a-In-Ga-O (cation ratio In:Ga = 2:1), In atom (neighbours O at 2.11, 2.13, 2.15, 2.17 and 2.26 Å; nearest metal In at 3.16 Å; 4.7 Å from the defect) at an O vacancy (charge +1; the missing O was bonded to 3 In and 1 Ga; nearest metals In at 1.9 Å, In at 2.1 Å, Ga at 2.2 Å, In at 2.7 Å and Ga at 3.3 Å) | HSE06 on r2SCAN geometries (remark: a learned potential made the glass; this form is never the stable one in HSE06) | s-orbital spin population in the atom's PAW sphere: 0.001 electrons | l = 1 projected spin population in the atom's PAW augmentation sphere: 0.001 electrons | d-projected spin population within the atomic PAW sphere: 0.000 electrons
fluorinated (-111) facet of m-HfO2 carrying 18.3 F per nm², one impact of a neutral 5 eV H atom, incident along the normal, aimed at a point 0.1 Å from the highest Hf atom, on a line that passes 0.54 Å from F 1.8 Å above the top and 0.10 Å from Hf at the top, slab at 0 K, at the moment of the greatest force on the projectile | r2SCAN+rVV10 on r2SCAN geometries (remark: not checked against measurements; one trajectory, not a mean) | potential energy relative to the slab at rest and the projectile at infinity: 2.77 eV
isolated neutral Al–Pb atom pair, lowest electronic state found | scalar-relativistic r2SCAN | highest occupied one-electron energy level at an internuclear separation of 2 Å: -4.49 eV | highest occupied one-electron energy level at an internuclear separation of 2.2 Å: -4.47 eV | highest occupied one-electron energy level at an internuclear separation of 2.4 Å: -4.63 eV
the aqueous conversion of [Bi(CH3N5)(OH)(H2O)4]²⁺ (pentagonal pyramidal, singlet, ligand bound by 1 ring N, protonated at ring N) to [Bi(CH3N5)(OH)(H2O)3]²⁺ (square pyramidal, singlet, ligand bound by 1 ring N, protonated at ring N), balanced by liquid water; ligand, in any protonation state: 5-aminotetrazolate | ωB97M-V/SMD//B3LYP-D4 with 12 explicit outer waters and a learned potential's vibrations (remark: not checked against measurements; unsure by about 10 kJ/mol) | ΔG° at 25 °C: 25.0 kJ mol⁻¹
Cl-terminated Si0.5Ge0.5(100)-(2×1) (one Cl per dimer atom), recoil ejection of GeCl from the surface, kick along the outward normal to the group GeCl as a whole, which has 1 Ge-Ge and 2 Ge-Si bonds to the surface and whose Ge lies 2.07 Å below the highest atom, 1.22 nm² cell at 0 K | r²SCAN (remark: Bader's method divides the host's own bonds unreliably) | q(Ge) of the kicked atom (Bader partitioning, before recoil): 0.31 e | mean Bader charge on the bonded Ge neighbors before the kick: -0.11 e | mean Bader charge on the bonded Si neighbors before the kick: 0.51 e
perovskite (SrTiO3)_8 containing 4 substitutional Hf at Ti positions, one quasi-random cell, stress-free, space group Cc, pseudocubic axes a ≤ b ≤ c | LDA (remark: not checked against measurements; its symmetry isn't settled) | unit-cell dimension a: 3.928 Å | length of lattice vector b: 3.963 Å | unit-cell dimension c: 3.963 Å | formula-unit volume: 61.68 Å3 | mean metal–anion–metal bridging angle between octahedra: 162.7 ° | largest departure of a unit-cell angle from 90°: 0.2 °
LaRh3Ga2 (space group P6/mmm) | r²SCAN | unit cell dimension a: 5.649 Å | cell length c: 3.797 Å
GaN (P63mc) with Be on 2.08% of the Ga sites (9.2×10²⁰ cm⁻³), periodic array of neutral dopants, at the undoped r2SCAN lattice, no spin-orbit coupling | HSE06 on r2SCAN geometries (remark: not checked against measurements) | penetration of the Fermi level into the valence band of the impurity-free host with as many holes in a uniform negative background: 0.148 eV
cerium-doped tetragonal-phase ZrO2 (P42/nmc), doping level 6.25% of cation sites, clamped to the polar phase's (111) plane at +2% biaxial strain, in its own lowest orientation, one quasi-random Zr30Ce2O64 cell | PBEsol (remark: the same calculation in r2SCAN+rVV10 missed its lab check; the tetragonal cell is distorted, and is tetragonal only on average) | energy referenced to the polar Pca21 film: 7.7 meV per formula unit
amorphous Ga2O3, Ga atom (bonded to 4 O at 1.80 to 1.86 Å), defect-free, quenched sample 2 | r²SCAN (remark: such values missed their lab check; a learned potential made the glass) | C_Q(⁷¹Ga): 11.2 MHz | electric field gradient asymmetry parameter: 0.52
amorphous 2:2:1 indium-gallium-zinc oxide, O atom (bonded to 2 In, 1 Ga and 1 Zn; 3.96 Å from the defect) at interstitial H (charge -1; as H on metal; nearest metals In at 1.7 Å, Ga at 2.5 Å, Ga at 2.6 Å, Zn at 3.2 Å and Ga at 3.3 Å) | HSE06 on r2SCAN geometries (remark: such values missed their lab check; a learned potential made the glass; usually not the lowest form at this charge; includes a lasting rearrangement of the glass) | ¹⁷O NMR quadrupolar coupling parameter C_Q: -2.82 MHz
an isolated pair of neutral Rb and I atoms, lowest electronic state found, relative to the separate atoms | scalar-relativistic r2SCAN (remark: not checked against measurements) | potential energy of interaction with the atoms 0.7 Å apart: 991.5 eV | potential energy of interaction with the atoms 0.8 Å apart: 604.0 eV | potential energy of interaction with the atoms 0.9 Å apart: 383.6 eV | potential energy of interaction with the atoms 1 Å apart: 255.1 eV | potential energy of interaction with the atoms 1.1 Å apart: 175.5 eV | potential energy of interaction with the atoms 1.2 Å apart: 123.0 eV